DFT results

1. gaseous [CH3][N]1[SiH]2[N]([CH3])[C]12[CH3], p = 10 Pa, p(N2) = 100 Pa: unimolecular rate theory on r²SCAN-D4//PBE0-D3(BJ) (remark: the same calculation in ωB97M-V missed its lab check on main-group rates; faster routes may be missing) log10 of an upper bound on the total one-step unimolecular decomposition rate in s⁻¹ at 100 °C -16.1, log10 of an upper bound on the total one-step unimolecular decomposition rate in s⁻¹ at 200 °C -8.7, log10 of an upper bound on the total one-step unimolecular decomposition rate in s⁻¹ at 300 °C -4.0, log10 of an upper bound on the total one-step unimolecular decomposition rate in s⁻¹ at 400 °C -0.6, minimum possible temperature for the overall single-step unimolecular decomposition rate to reach 0.01 s⁻¹ 355 °C
2. gaseous chd, 10 Pa in 100 Pa of N2, chd: 1,3-cyclohexadiene: unimolecular rate theory on CCSD(T)//PBE0-D3(BJ) (remark: the same calculation in ωB97M-V missed its lab check on main-group rates; faster routes may be missing) log10 of an upper bound on the total one-step unimolecular decomposition rate in s⁻¹ at 100 °C -27.9, log10 of an upper bound on the total one-step unimolecular decomposition rate in s⁻¹ at 200 °C -18.5, log10 of an upper bound on the total one-step unimolecular decomposition rate in s⁻¹ at 300 °C -12.3, log10 of an upper bound on the total one-step unimolecular decomposition rate in s⁻¹ at 400 °C -8.0, minimum possible temperature for the overall single-step unimolecular decomposition rate to reach 0.01 s⁻¹ 615 °C
3. gaseous Pt(MeCp)(CH3)3, 10 Pa in 100 Pa of N2: unimolecular rate theory on ωB97M-V//PBE0-D3(BJ) (remark: this method missed its lab check on main-group rates; faster routes may be missing) log10 of an upper bound on the total one-step unimolecular decomposition rate in s⁻¹ at 100 °C -11.4, log10 of an upper bound on the total one-step unimolecular decomposition rate in s⁻¹ at 200 °C -5.0, log10 of an upper bound on the total one-step unimolecular decomposition rate in s⁻¹ at 300 °C -0.8, log10 of an upper bound on the total one-step unimolecular decomposition rate in s⁻¹ at 400 °C 2.1, minimum possible temperature for the overall single-step unimolecular decomposition rate to reach 0.01 s⁻¹ 265 °C
4. gaseous IrF6, p = 10 Pa, p(N2) = 100 Pa: unimolecular rate theory on ωB97M(2)//PBE0-D3(BJ) (remark: the same calculation in ωB97M-V missed its lab check on main-group rates) log10 of an upper bound on the total one-step unimolecular decomposition rate in s⁻¹ at 100 °C -22.5, log10 of an upper bound on the total one-step unimolecular decomposition rate in s⁻¹ at 200 °C -13.8, log10 of an upper bound on the total one-step unimolecular decomposition rate in s⁻¹ at 300 °C -8.3, log10 of an upper bound on the total one-step unimolecular decomposition rate in s⁻¹ at 400 °C -4.7, minimum possible temperature for the overall single-step unimolecular decomposition rate to reach 0.01 s⁻¹ 515 °C
5. gaseous cyclo[CH2CH2CH2CH2CH2CH2], p = 10 Pa, p(N2) = 100 Pa: unimolecular rate theory on CCSD(T)//PBE0-D3(BJ) (remark: the same calculation in ωB97M-V missed its lab check on main-group rates; faster routes may be missing) log10 of an upper bound on the total one-step unimolecular decomposition rate in s⁻¹ at 100 °C -39.9, log10 of an upper bound on the total one-step unimolecular decomposition rate in s⁻¹ at 200 °C -27.6, log10 of an upper bound on the total one-step unimolecular decomposition rate in s⁻¹ at 300 °C -19.6, log10 of an upper bound on the total one-step unimolecular decomposition rate in s⁻¹ at 400 °C -14.0, minimum possible temperature for the overall single-step unimolecular decomposition rate to reach 0.01 s⁻¹ 790 °C
6. gaseous HfCl4, p = 10 Pa, p(N2) = 100 Pa: unimolecular rate theory on ωB97M(2)//PBE0-D3(BJ) (remark: the same calculation in ωB97M-V missed its lab check on main-group rates) log10 of an upper bound on the total one-step unimolecular decomposition rate in s⁻¹ at 100 °C -52.9, log10 of an upper bound on the total one-step unimolecular decomposition rate in s⁻¹ at 200 °C -38.2, log10 of an upper bound on the total one-step unimolecular decomposition rate in s⁻¹ at 300 °C -28.6, log10 of an upper bound on the total one-step unimolecular decomposition rate in s⁻¹ at 400 °C -22.1
7. gaseous WBr4, p = 10 Pa, p(N2) = 100 Pa: unimolecular rate theory on ωB97M(2)//PBE0-D3(BJ) (remark: the same calculation in ωB97M-V missed its lab check on main-group rates) log10 of an upper bound on the total one-step unimolecular decomposition rate in s⁻¹ at 100 °C -27.4, log10 of an upper bound on the total one-step unimolecular decomposition rate in s⁻¹ at 200 °C -18.3, log10 of an upper bound on the total one-step unimolecular decomposition rate in s⁻¹ at 300 °C -12.7, log10 of an upper bound on the total one-step unimolecular decomposition rate in s⁻¹ at 400 °C -8.8, minimum possible temperature for the overall single-step unimolecular decomposition rate to reach 0.01 s⁻¹ 730 °C
8. gaseous Hhfac, 10 Pa in 100 Pa of N2, Hhfac: hexafluoroacetylacetone (enol), hfac: hexafluoroacetylacetonate: unimolecular rate theory on r²SCAN-D4//PBE0-D3(BJ) (remark: the same calculation in ωB97M-V missed its lab check on main-group rates; faster routes may be missing) log10 of an upper bound on the total one-step unimolecular decomposition rate in s⁻¹ at 100 °C -27.6, log10 of an upper bound on the total one-step unimolecular decomposition rate in s⁻¹ at 200 °C -17.3, log10 of an upper bound on the total one-step unimolecular decomposition rate in s⁻¹ at 300 °C -10.6, log10 of an upper bound on the total one-step unimolecular decomposition rate in s⁻¹ at 400 °C -5.9, minimum possible temperature for the overall single-step unimolecular decomposition rate to reach 0.01 s⁻¹ 515 °C
9. gaseous ZrCp2Cl2, 10 Pa in 100 Pa of N2: unimolecular rate theory on r²SCAN-D4//PBE0-D3(BJ) (remark: the same calculation in ωB97M-V missed its lab check on main-group rates) log10 of an upper bound on the total one-step unimolecular decomposition rate in s⁻¹ at 100 °C -27.6, log10 of an upper bound on the total one-step unimolecular decomposition rate in s⁻¹ at 200 °C -17.3, log10 of an upper bound on the total one-step unimolecular decomposition rate in s⁻¹ at 300 °C -10.7, log10 of an upper bound on the total one-step unimolecular decomposition rate in s⁻¹ at 400 °C -6.1, minimum possible temperature for the overall single-step unimolecular decomposition rate to reach 0.01 s⁻¹ 525 °C
10. gaseous NbOCl3, p = 10 Pa, p(N2) = 100 Pa: unimolecular rate theory on r²SCAN-D4//PBE0-D3(BJ) (remark: the same calculation in ωB97M-V missed its lab check on main-group rates) log10 of an upper bound on the total one-step unimolecular decomposition rate in s⁻¹ at 100 °C -45.4, log10 of an upper bound on the total one-step unimolecular decomposition rate in s⁻¹ at 200 °C -32.4, log10 of an upper bound on the total one-step unimolecular decomposition rate in s⁻¹ at 300 °C -24.1, log10 of an upper bound on the total one-step unimolecular decomposition rate in s⁻¹ at 400 °C -18.4
11. gaseous BBr3, p = 10 Pa, p(N2) = 100 Pa: unimolecular rate theory on ωB97M-V//PBE0-D3(BJ) (remark: this method missed its lab check on main-group rates) log10 of an upper bound on the total one-step unimolecular decomposition rate in s⁻¹ at 100 °C -43.3, log10 of an upper bound on the total one-step unimolecular decomposition rate in s⁻¹ at 200 °C -31.5, log10 of an upper bound on the total one-step unimolecular decomposition rate in s⁻¹ at 300 °C -23.9, log10 of an upper bound on the total one-step unimolecular decomposition rate in s⁻¹ at 400 °C -18.6
12. gaseous CF4, p = 10 Pa, p(N2) = 100 Pa: unimolecular rate theory on PBE0-D3(BJ) (remark: the same calculation in ωB97M-V missed its lab check on main-group rates) log10 of an upper bound on the total one-step unimolecular decomposition rate in s⁻¹ at 100 °C -57.0, log10 of an upper bound on the total one-step unimolecular decomposition rate in s⁻¹ at 200 °C -41.7, log10 of an upper bound on the total one-step unimolecular decomposition rate in s⁻¹ at 300 °C -31.9, log10 of an upper bound on the total one-step unimolecular decomposition rate in s⁻¹ at 400 °C -25.0
13. gaseous CH3C(CH2)NC(CH3)NC(CH3)CH3, p = 10 Pa, p(N2) = 100 Pa: unimolecular rate theory on ωB97M(2)//PBE0-D3(BJ) (remark: the same calculation in ωB97M-V missed its lab check on main-group rates; faster routes may be missing) log10 of an upper bound on the total one-step unimolecular decomposition rate in s⁻¹ at 100 °C -27.0, log10 of an upper bound on the total one-step unimolecular decomposition rate in s⁻¹ at 200 °C -17.0, log10 of an upper bound on the total one-step unimolecular decomposition rate in s⁻¹ at 300 °C -10.5, log10 of an upper bound on the total one-step unimolecular decomposition rate in s⁻¹ at 400 °C -5.9, minimum possible temperature for the overall single-step unimolecular decomposition rate to reach 0.01 s⁻¹ 520 °C
14. gaseous CH3CHCHCCH, p = 10 Pa, p(N2) = 100 Pa: unimolecular rate theory on ωB97M(2)//PBE0-D3(BJ) (remark: the same calculation in ωB97M-V missed its lab check on main-group rates; faster routes may be missing) log10 of an upper bound on the total one-step unimolecular decomposition rate in s⁻¹ at 100 °C -32.7, log10 of an upper bound on the total one-step unimolecular decomposition rate in s⁻¹ at 200 °C -22.3, log10 of an upper bound on the total one-step unimolecular decomposition rate in s⁻¹ at 300 °C -15.5, log10 of an upper bound on the total one-step unimolecular decomposition rate in s⁻¹ at 400 °C -10.6, minimum possible temperature for the overall single-step unimolecular decomposition rate to reach 0.01 s⁻¹ 705 °C
15. gaseous SiBr3I, p = 10 Pa, p(N2) = 100 Pa: unimolecular rate theory on CCSD(T)//PBE0-D3(BJ) (remark: the same calculation in ωB97M-V missed its lab check on main-group rates) log10 of an upper bound on the total one-step unimolecular decomposition rate in s⁻¹ at 100 °C -23.6, log10 of an upper bound on the total one-step unimolecular decomposition rate in s⁻¹ at 200 °C -15.6, log10 of an upper bound on the total one-step unimolecular decomposition rate in s⁻¹ at 300 °C -10.5, log10 of an upper bound on the total one-step unimolecular decomposition rate in s⁻¹ at 400 °C -7.1, minimum possible temperature for the overall single-step unimolecular decomposition rate to reach 0.01 s⁻¹ 645 °C
16. gaseous SiF2(CH3)2, p = 10 Pa, p(N2) = 100 Pa: unimolecular rate theory on PBE0-D3(BJ) (remark: the same calculation in ωB97M-V missed its lab check on main-group rates; faster routes may be missing) log10 of an upper bound on the total one-step unimolecular decomposition rate in s⁻¹ at 100 °C -36.3, log10 of an upper bound on the total one-step unimolecular decomposition rate in s⁻¹ at 200 °C -24.8, log10 of an upper bound on the total one-step unimolecular decomposition rate in s⁻¹ at 300 °C -17.2, log10 of an upper bound on the total one-step unimolecular decomposition rate in s⁻¹ at 400 °C -11.9, minimum possible temperature for the overall single-step unimolecular decomposition rate to reach 0.01 s⁻¹ 725 °C
17. gaseous Mo(C6H6)2, p = 10 Pa, p(N2) = 100 Pa: unimolecular rate theory on r²SCAN-D4//PBE0-D3(BJ) (remark: the same calculation in ωB97M-V missed its lab check on main-group rates) log10 of an upper bound on the total one-step unimolecular decomposition rate in s⁻¹ at 100 °C -29.2, log10 of an upper bound on the total one-step unimolecular decomposition rate in s⁻¹ at 200 °C -19.0, log10 of an upper bound on the total one-step unimolecular decomposition rate in s⁻¹ at 300 °C -12.4, log10 of an upper bound on the total one-step unimolecular decomposition rate in s⁻¹ at 400 °C -7.8, minimum possible temperature for the overall single-step unimolecular decomposition rate to reach 0.01 s⁻¹ 590 °C
18. gaseous Rh(CH2CHCH2)(CO)2, 10 Pa in 100 Pa of N2: unimolecular rate theory on ωB97M(2)//PBE0-D3(BJ) (remark: the same calculation in ωB97M-V missed its lab check on main-group rates) log10 of an upper bound on the total one-step unimolecular decomposition rate in s⁻¹ at 100 °C -9.0, log10 of an upper bound on the total one-step unimolecular decomposition rate in s⁻¹ at 200 °C -3.3, log10 of an upper bound on the total one-step unimolecular decomposition rate in s⁻¹ at 300 °C 0.4, log10 of an upper bound on the total one-step unimolecular decomposition rate in s⁻¹ at 400 °C 2.8, minimum possible temperature for the overall single-step unimolecular decomposition rate to reach 0.01 s⁻¹ 230 °C
19. gaseous HI, p = 10 Pa, p(N2) = 100 Pa: unimolecular rate theory on CCSD(T)//PBE0-D3(BJ) (remark: the same calculation in ωB97M-V missed its lab check on main-group rates) log10 of an upper bound on the total one-step unimolecular decomposition rate in s⁻¹ at 100 °C -33.6, log10 of an upper bound on the total one-step unimolecular decomposition rate in s⁻¹ at 200 °C -25.1, log10 of an upper bound on the total one-step unimolecular decomposition rate in s⁻¹ at 300 °C -19.5, log10 of an upper bound on the total one-step unimolecular decomposition rate in s⁻¹ at 400 °C -15.7
20. gaseous MoCl3, 10 Pa in 100 Pa of N2: unimolecular rate theory on r²SCAN-D4//PBE0-D3(BJ) (remark: the same calculation in ωB97M-V missed its lab check on main-group rates) log10 of an upper bound on the total one-step unimolecular decomposition rate in s⁻¹ at 100 °C -40.6, log10 of an upper bound on the total one-step unimolecular decomposition rate in s⁻¹ at 200 °C -29.3, log10 of an upper bound on the total one-step unimolecular decomposition rate in s⁻¹ at 300 °C -22.1, log10 of an upper bound on the total one-step unimolecular decomposition rate in s⁻¹ at 400 °C -17.1
21. gaseous CH3CH(CH3)NCH2, p = 10 Pa, p(N2) = 100 Pa: unimolecular rate theory on r²SCAN-D4//PBE0-D3(BJ) (remark: the same calculation in ωB97M-V missed its lab check on main-group rates; faster routes may be missing) log10 of an upper bound on the total one-step unimolecular decomposition rate in s⁻¹ at 100 °C -17.7, log10 of an upper bound on the total one-step unimolecular decomposition rate in s⁻¹ at 200 °C -9.7, log10 of an upper bound on the total one-step unimolecular decomposition rate in s⁻¹ at 300 °C -4.6, log10 of an upper bound on the total one-step unimolecular decomposition rate in s⁻¹ at 400 °C -1.2, minimum possible temperature for the overall single-step unimolecular decomposition rate to reach 0.01 s⁻¹ 370 °C
22. gaseous CH3CH(CH3)NCHCHNC(CH2)CH3, p = 10 Pa, p(N2) = 100 Pa: unimolecular rate theory on ωB97M(2)//PBE0-D3(BJ) (remark: the same calculation in ωB97M-V missed its lab check on main-group rates; faster routes may be missing) log10 of an upper bound on the total one-step unimolecular decomposition rate in s⁻¹ at 100 °C -24.0, log10 of an upper bound on the total one-step unimolecular decomposition rate in s⁻¹ at 200 °C -14.9, log10 of an upper bound on the total one-step unimolecular decomposition rate in s⁻¹ at 300 °C -8.9, log10 of an upper bound on the total one-step unimolecular decomposition rate in s⁻¹ at 400 °C -4.8, minimum possible temperature for the overall single-step unimolecular decomposition rate to reach 0.01 s⁻¹ 485 °C
23. gaseous SiCl2F2, p = 10 Pa, p(N2) = 100 Pa: unimolecular rate theory on CCSD(T)//PBE0-D3(BJ) (remark: the same calculation in ωB97M-V missed its lab check on main-group rates) log10 of an upper bound on the total one-step unimolecular decomposition rate in s⁻¹ at 100 °C -49.6, log10 of an upper bound on the total one-step unimolecular decomposition rate in s⁻¹ at 200 °C -35.8, log10 of an upper bound on the total one-step unimolecular decomposition rate in s⁻¹ at 300 °C -26.9, log10 of an upper bound on the total one-step unimolecular decomposition rate in s⁻¹ at 400 °C -20.8
24. gaseous Al(CH2CHCH2)(CH3)2, p = 10 Pa, p(N2) = 100 Pa: unimolecular rate theory on PBE0-D3(BJ) (remark: the same calculation in ωB97M-V missed its lab check on main-group rates) log10 of an upper bound on the total one-step unimolecular decomposition rate in s⁻¹ at 100 °C -12.9, log10 of an upper bound on the total one-step unimolecular decomposition rate in s⁻¹ at 200 °C -7.4, log10 of an upper bound on the total one-step unimolecular decomposition rate in s⁻¹ at 300 °C -3.8, log10 of an upper bound on the total one-step unimolecular decomposition rate in s⁻¹ at 400 °C -1.2, minimum possible temperature for the overall single-step unimolecular decomposition rate to reach 0.01 s⁻¹ 365 °C